Computed values

* Ca₂PtAu [Amm2], 197Au Mössbauer effect: r2SCAN quadrupole splitting (Au) 1.94 mm/s, field gradient Vzz (Au) 16.8 ×10²¹ V/m², field gradient's asymmetry (Au) 0.73
* Y₄RhIr [C2/c], 193Ir Mössbauer effect: r2SCAN quadrupole splitting (Ir) 3.13 mm/s, field gradient Vzz (Ir) 18.9 ×10²¹ V/m², field gradient's asymmetry (Ir) 0.69
* Gd₂Au₂Sn [P4/mbm], 197Au Mössbauer effect: r2SCAN quadrupole splitting (Au) 1.71 mm/s, field gradient Vzz (Au) 14.0 ×10²¹ V/m², field gradient's asymmetry (Au) 1
* Nb₁₂IrGa₃ [Pmmm], 193Ir Mössbauer effect: r2SCAN quadrupole splitting (Ir) 0.16 mm/s, field gradient Vzz (Ir) 0.93 ×10²¹ V/m², field gradient's asymmetry (Ir) 0.83
* LaYIrGe₂ [C2/m], 193Ir Mössbauer effect: r2SCAN quadrupole splitting (Ir) 6.15 mm/s, field gradient Vzz (Ir) 39.9 ×10²¹ V/m², field gradient's asymmetry (Ir) 0.08
* Sc3Ir2Sn3 [P-62m], 193Ir Mössbauer spectrum: r2SCAN quadrupole splitting (Ir) 2.60 mm/s, field gradient Vzz (Ir) 16.9 ×10²¹ V/m², field gradient's asymmetry (Ir) 0.00
* LaYIr₂B₂N₂ [P4mm], 193Ir Mössbauer effect: r2SCAN quadrupole splitting (Ir) 7.65 mm/s, field gradient Vzz (Ir) 49.5 ×10²¹ V/m², field gradient's asymmetry (Ir) 0.08
* Nb₅Au₂ [I4/mmm], 197Au Mössbauer effect: r2SCAN quadrupole splitting (Au) -1.14 mm/s, field gradient Vzz (Au) -10.7 ×10²¹ V/m², field gradient's asymmetry (Au) 0.00
* Sc₃IrIn₃Si₂ [P6̄2m], 193Ir Mössbauer effect: r2SCAN quadrupole splitting (Ir) 0.79 mm/s, field gradient Vzz (Ir) 5.10 ×10²¹ V/m², field gradient's asymmetry (Ir) 0.00
* SrAuAl [P4/nmm], 197Au Mössbauer effect: r2SCAN quadrupole splitting (Au) 0.27 mm/s, field gradient Vzz (Au) 2.51 ×10²¹ V/m², field gradient's asymmetry (Au) 0.00
* La₂AuZn₃ [Fmmm], 197Au Mössbauer effect: r2SCAN quadrupole splitting (Au) 4.37 mm/s, field gradient Vzz (Au) 41.1 ×10²¹ V/m², field gradient's asymmetry (Au) 0.12
* Y2Ir2Zn3 [C2/m], 193Ir Mössbauer spectrum: r2SCAN quadrupole splitting (Ir) 4.25 mm/s, field gradient Vzz (Ir) 25.1 ×10²¹ V/m², field gradient's asymmetry (Ir) 0.79
* AuSn₂P [R3̄m], 197Au Mössbauer effect: r2SCAN quadrupole splitting (Au) -1.26 mm/s, field gradient Vzz (Au) -11.9 ×10²¹ V/m², field gradient's asymmetry (Au) 0.00
* Sc₂IrSn [P4/mmm], 193Ir Mössbauer effect: r2SCAN quadrupole splitting (Ir) 0.49 mm/s, field gradient Vzz (Ir) 3.16 ×10²¹ V/m², field gradient's asymmetry (Ir) 0.00
* HfPd₆Au [P4/mmm], 197Au Mössbauer effect: r2SCAN quadrupole splitting (Au) 0.18 mm/s, field gradient Vzz (Au) 1.69 ×10²¹ V/m², field gradient's asymmetry (Au) 0.00
* TaNiRuIr [Pmmm], 193Ir Mössbauer effect: r2SCAN quadrupole splitting (Ir) 2.04 mm/s, field gradient Vzz (Ir) 12.9 ×10²¹ V/m², field gradient's asymmetry (Ir) 0.41
* YIrCu [Imma], 193Ir Mössbauer effect: r2SCAN quadrupole splitting (Ir) -5.24 mm/s, field gradient Vzz (Ir) -32.6 ×10²¹ V/m², field gradient's asymmetry (Ir) 0.50
* AgIr(SO₄)₂ [C2/m], 193Ir Mössbauer effect: r2SCAN quadrupole splitting (Ir) 0.83 mm/s, field gradient Vzz (Ir) 5.37 ×10²¹ V/m², field gradient's asymmetry (Ir) 0.17
* Ca₂NpIr₃ [R3̄m], 193Ir Mössbauer effect: r2SCAN quadrupole splitting (Ir) 8.05 mm/s, field gradient Vzz (Ir) 52.2 ×10²¹ V/m², field gradient's asymmetry (Ir) 0.01
* Y₃Mg₃RhIrCu [P6̄], 193Ir Mössbauer effect: r2SCAN quadrupole splitting (Ir) 2.68 mm/s, field gradient Vzz (Ir) 17.4 ×10²¹ V/m², field gradient's asymmetry (Ir) 0.00
* In₁₂Ga₄Ir₂O₁₅ [Pnn2], 193Ir Mössbauer effect: r2SCAN quadrupole splitting (Ir) -1.25 mm/s, field gradient Vzz (Ir) -7.09 ×10²¹ V/m², field gradient's asymmetry (Ir) 0.97
* Ni₂Rh₄IrPt [P4/mmm], 193Ir Mössbauer effect: r2SCAN quadrupole splitting (Ir) -0.71 mm/s, field gradient Vzz (Ir) -4.63 ×10²¹ V/m², field gradient's asymmetry (Ir) 0.00
* Ni₈RhIr₂ [C2/m], 193Ir Mössbauer effect: r2SCAN quadrupole splitting (Ir) -0.15 mm/s, field gradient Vzz (Ir) -0.92 ×10²¹ V/m², field gradient's asymmetry (Ir) 0.72
* Zr₃PdPtAuZn₃ [P6̄], 197Au Mössbauer effect: r2SCAN quadrupole splitting (Au) 2.10 mm/s, field gradient Vzz (Au) 19.8 ×10²¹ V/m², field gradient's asymmetry (Au) 0.00